GaNbO$_4$ (space group I$\bar{4}$m2), (100) facet, 3.8 Å thin film; HSE06@PBE; electron affinity 3.46 eV
TaSiC$_2$ (space group R3m), neutral missing silicon atom (V$_{Si}$), 28-atom supercell; DFT (PBEsol); mean outward shift of the defect site's first shell of neighbours 0.342 Å; largest shift of a host atom 0.394 Å
PtCuO$_2$ (space group Pmna), (110) facet, 4.9 Å thin film; MACE-MPA-0 (machine-learned potential); surface energy 1.09 J/m²
gamma-Y2Si2O7 (space group P21/c), (010) surface, 10.8 Å film; MACE-MPA-0+D3(BJ) (machine-learned potential); surface energy 1.29 J/m²
FeI2 (space group P-3m1), sheet, 2 layers; DFT (PBEsol); net moment 1.33 μB per atom
WSiC$_2$ (space group Pmn2$_1$), (010) facet, 19.9 Å thin film; DFT (PBEsol) (remark: doubtful: the cells may differ in a second way, such as a distortion that only some of them made, so their differences needn't come from the stated change); density of states within about 0.2 eV of the Fermi level 0.654 states/eV per atom
monoclinic Ga$_2$O$_3$, (100) facet, 11.9 Å thin film; DFT (PBEsol); ionization potential 7.07 eV
TiNbN$_2$ (space group I4$_1$/amd), (001) facet, 4.3 Å thin film; optB86b-vdW; work function 3.18 eV
TaSbO$_5$ (space group Pm); PBE0; computed band gap 3.65 eV
Bi$_2$Te$_2$Se (space group R$\bar{3}$m), 2D sheet, 1 layer thick; HSE06 hybrid DFT; ionization potential 5.75 eV
BaTiO$_3$ (space group Cmm2), chlorine incorporated on the oxygen sublattice (Cl$_{O}$) (6-fold site), +2.4% biaxial strain in the (110) plane, 1/18 doping; MACE-MPA-0 (machine-learned potential); substitution energy 2.40 eV
BaSi (space group Cmcm), (001) facet, 4.1 Å thin film; DFT-LDA; density of states at the Fermi level 1.020 states/eV per atom
SnF$_2$ (space group P4$_1$2$_1$2), (001) facet, 6.3 Å thin film; DFT (PBEsol); electron affinity 2.79 eV
K$_3$ZnH$_5$ (space group I4/mcm), neutral missing potassium atom (V$_{K}$) (10-fold site), 36-atom cell, μ$_i$ = μ$_i$(pure element); DFT (PBE) (remark: doubtful: it includes the strain energy of another functional's geometry); defect formation energy 3.45 eV
Hf$_3$TaNb$_2$N$_6$ (space group P3m1), neutral missing hafnium atom (V$_{Hf}$) (site 3 of 3), 48-atom supercell; DFT-LDA; mean outward shift of the defect site's first shell of neighbours 0.056 Å; largest shift of a host atom 0.062 Å
LaMg4Si3 (space group P4/mmm), neutral Si vacancy (8-fold site), 32-atom cell; DFT (PBEsol); mean outward shift of the defect site's first shell of neighbours -0.094 Å; largest shift of a host atom 0.094 Å
β-Ag2Te (space group P21/c), neutral Ag vacancy (10-fold site), 24-atom cell; r2SCAN meta-GGA; density of states within about 0.4 eV of the Fermi level 0.294 states/eV per atom
Si$_3$N$_4$, (0001)-oriented film, with a thickness of about 7 Å; r2SCAN meta-GGA; ionization potential 6.01 eV
TaWMoN$_3$ (space group P3m1), niobium incorporated on the tantalum sublattice (Nb$_{Ta}$), 1 out of 4; PET-MAD-S 1.6 (machine-learned potential); substitution energy -0.14 eV
HfNiSi$_2$ (space group Pmn2$_1$), aluminum incorporated on the nickel sublattice (Al$_{Ni}$), x_Al = 25%; PBE+rVV10L; density of states within about 0.4 eV of the Fermi level 0.431 states/eV per atom
HfZrVN$_3$ (space group P3m1), (11$\bar{2}$0) facet, 9.5 Å thin film; r2SCAN meta-GGA (remark: doubtful: it includes the strain energy of another functional's geometry); surface energy 2.46 J/m²
Ba$_2$PCl (space group R$\bar{3}$m), (11$\bar{2}$0) facet, 9.2 Å thin film; DFT (PBEsol); surface energy 0.60 J/m²
Cu2InAlSe4 (space group I-4), neutral Al interstitial, 32-atom cell; DFT (PBEsol); largest shift of a host atom 1.485 Å
TaNbP2 (space group Cm), neutral H interstitial, 24-atom cell, from the pure elements; PET-MAD-S 1.6+D3(BJ) (machine-learned potential); defect formation energy 0.08 eV